Simulation summary

* Sb3AsSe3 (R3m, No. 160), sulfur replacing arsenic, 1 in 4: SCAN total spin moment ms of the cell 1 μ_B, largest local magnetic moment (spin contribution) 0.154 μ_B